Q: What does r²SCAN give for LaNiIn (space group C2/m)?
A: The states at the Fermi level per eV per atom of its element (La 5d) is 0.65, the states at the Fermi level per eV per atom of its element (La 4f) is 0.059, the states at the Fermi level per eV per atom of its element (Ni 3d) is 0.39, the states at the Fermi level per eV per atom of its element (In 5s) is 0.027 and the states at the Fermi level per eV per atom of its element (In 5p) is 0.26.

Task: estimate the r²SCAN result for Cu3BaSi (space group P4/nmm).
Answer: elastic constant (C11) 90.2 GPa, elastic constant (C12) 64.3 GPa, elastic constant (C13) 54.7 GPa, elastic constant (C33) 79.2 GPa, elastic constant (C44) 41.0 GPa and elastic constant (C66) 46.6 GPa

Task: estimate the r²SCAN+rVV10 result for K2PbSnS4 (space group Pmn21).
Answer: field gradient Vzz (Sn) 6.18 ×10²¹ V/m² and field gradient's asymmetry (Sn) 0.55

Task: estimate the r²SCAN result for ZnCu2Y (space group Pnma).
Answer: interband ε2 (3 eV) 11 and interband ε2 (5 eV) 5.8

Task: estimate the r²SCAN+rVV10 shifted to the HSE06 gap result for NbSrCsS4 (space group P2_1/m).
Answer: refractive index at 589 nm (perpendicular to the ab plane) 2.26, refractive index at 589 nm (along b) 2.30 and refractive index at 589 nm (along a) 2.34

Task: estimate the r²SCAN+rVV10 result for Tl2Rb2Te2S (space group C2/m).
Answer: interband ε2 (0.5 eV) 11, interband ε2 (0.75 eV) 11, interband ε2 (1 eV) 13, interband ε2 (1.25 eV) 14, interband ε2 (1.5 eV) 6.2 and interband ε2 (2 eV) 3.7

Task: estimate the r²SCAN result for Fe12LaB6 (space group R-3m).
Answer: magnetisation 1.48 T and spin polarisation at Fermi level -33 %

Q: What does r²SCAN give for Ta4NiP (space group I422)?
A: The field gradient Vzz (Ta) is -19.4 ×10²¹ V/m², the field gradient's asymmetry (Ta) is 0.85, the quadrupole coupling size (Ta) is 1488 MHz, the highest NQR line (Ta) is 294 MHz, the field gradient Vzz (Ni) is 5.14 ×10²¹ V/m² and the field gradient's asymmetry (Ni) is 0.00.

Q: What does HSE give for Fe2Ba2OS2F2 (space group I4/mmm)?
A: The calculated band gap is 3.18 eV.

Task: estimate the r²SCAN+rVV10 result for Rb6BaI8 (space group Fm-3m).
Answer: electrons per atom (filled shells, Rb 4p) 6.0, band centre from the valence band top (filled shells, Rb 4p) -9.36 eV, electrons per atom (filled shells, Ba 5p) 6.0, band centre from the valence band top (filled shells, Ba 5p) -11.63 eV, electrons per atom (filled shells, I 5p) 5.8 and band centre from the valence band top (filled shells, I 5p) -0.47 eV

Task: estimate the r²SCAN result for TiCoLiSe3 (space group P2_1/m).
Answer: formation energy -1.03 eV per atom

Task: estimate the HSE result for Mn2TbO5 (space group Pbam) (remark: 4f levels left out).
Answer: calculated band gap 3.08 eV
In the lab, it shows an optical gap of 1.7 eV (ellipsometry).

Q: What does r²SCAN+rVV10 give for IrAc2Br (space group R-3m)?
A: The electrons per atom (filled shells, Br 4p) is 5.3 and the band centre from the Fermi level (filled shells, Br 4p) is -5.64 eV.

Task: estimate the GW (G0W0 from r²SCAN) result for Bi4As2S3 (space group P-3m1).
Answer: calculated least direct gap 1.06 eV, quasiparticle weight at valence top 0.75 and quasiparticle weight at conduction bottom 0.78

Task: estimate the r²SCAN result for SnNi2LaSb (space group P4/nmm).
Answer: interband ε2 (0.5 eV) 43, interband ε2 (0.75 eV) 26, interband ε2 (1 eV) 18, interband ε2 (1.25 eV) 14, interband ε2 (1.5 eV) 13 and interband ε2 (2 eV) 14

Q: What does r²SCAN shifted to the HSE06 gap give for Gd3Lu5O12 (space group P1)?
A: The onset of direct absorption at 1 per μm is 5.22 eV, the calculated onset above band gap is 0.08 eV, the onset of direct absorption at 10 per μm is 6.21 eV, the direct absorption at 589 nm is 0.00 per μm and the efficiency of an ideal solar cell 0.5 μm thick by direct absorption is 0.0 %.

Q: What does HSE give for Cs2IBr (space group R-3m)?
A: The calculated band gap is 5.00 eV.

Task: estimate the r²SCAN result for Ni6HfSi4 (space group P-6m2).
Answer: interband ε2 (3 eV) 13 and interband ε2 (5 eV) 10

Task: estimate the r²SCAN result for CuPd3Ba4 (space group Pmm2).
Answer: calculated band gap 0.00 eV

Task: estimate the r²SCAN result for ZnPd2Fe (space group P4/mmm).
Answer: magnetisation 0.75 T and spin polarisation at Fermi level -53 %

Task: estimate the r²SCAN result for ZrAu6Zn (space group C2/m).
Answer: states at the Fermi level 0.33 per eV per atom

Task: estimate the r²SCAN result for MgBiBa2O6 (space group Fm-3m).
Answer: highest NQR line (O) 1.33 MHz

Task: estimate the r²SCAN result for Pa2K2O5F2 (space group I4/mmm).
Answer: electrons per atom (filled shells, O 2p) 4.6, band centre from the valence band top (filled shells, O 2p) -2.05 eV, electrons per atom (filled shells, F 2p) 5.6 and band centre from the valence band top (filled shells, F 2p) -3.72 eV

Q: What does r²SCAN give for Ga17In2 (space group R-3m)?
A: The electrons per atom (filled shells, Ga 4p) is 1.9 and the band centre from the Fermi level (filled shells, Ga 4p) is -4.01 eV.